Simulation summary

Ni3Sn-type Ti3In was studied in DFT-r2SCAN, where its volume equals 18.0 Å³/atom.

CuPt4 (I4/m, no. 87) (-1.6% equibiaxial strain in (001)) was studied in PET-MAD-S 1.6 (machine-learned potential), where its lowest optical phonon at the zone centre (negative if imaginary) equals 102.4 cm⁻¹.

Within PET-MAD-S 1.6 (machine-learned potential), Zr4Ti3VAs4 (C2/m, no. 12) is found to have a shear modulus (Hill average) of 59.27 GPa, a Young's modulus (Hill average) of 153.1 GPa, a highest zone-centre vibration of the computed cell of 332.8 cm⁻¹, an energy of mixing from ZrTiAs and ZrVAs in the I4/mmm structure of -7.016 meV/atom, a Poisson's ratio (Hill average) of 0.292 and a longitudinal speed of sound in a polycrystal of 5.453 km/s.

Within BEEF-vdW, Lu2PtAl3 (R-3m, no. 166) is found to have a lowest optical phonon at the zone centre (negative if imaginary) of 81.39 cm⁻¹.